DFT results

1. pair of neutral Kr and Hg atoms in vacuum, vs. E_cm, classical scattering on the repulsive part of V(r), lowest state found: scalar-relativistic PBE0 (remark: not checked against measurements) elastic momentum-transfer cross section Q_m at 100 eV 5.32 Å², elastic momentum-transfer cross section Q_m at 300 eV 3.39 Å², elastic momentum-transfer cross section Q_m at 1000 eV 1.94 Å², elastic momentum-transfer cross section Q_m at 3000 eV 1.06 Å²
2. pair of neutral H and Cs atoms in vacuum, vs. E_cm, classical scattering on the repulsive part of V(r), lowest state found: scalar-relativistic CCSD(T) (remark: not checked against measurements) elastic momentum-transfer cross section Q_m at 100 eV 1.40 Å², elastic momentum-transfer cross section Q_m at 300 eV 0.620 Å²
3. an isolated pair of neutral Be and Ru atoms, lowest electronic state found, classical scattering by the repulsive part of the potential, by centre-of-mass energy: scalar-relativistic CCSD(T) (remark: not checked against measurements) elastic momentum-transfer cross section Q_m at 100 eV 2.14 Å², elastic momentum-transfer cross section Q_m at 300 eV 1.19 Å², elastic momentum-transfer cross section Q_m at 1000 eV 0.534 Å², elastic momentum-transfer cross section Q_m at 3000 eV 0.223 Å²
4. pair of neutral Rh and Te atoms in vacuum, vs. E_cm, classical scattering on the repulsive part of V(r), lowest state found: scalar-relativistic CCSD(T) (remark: not checked against measurements) elastic momentum-transfer cross section Q_m at 100 eV 5.33 Å²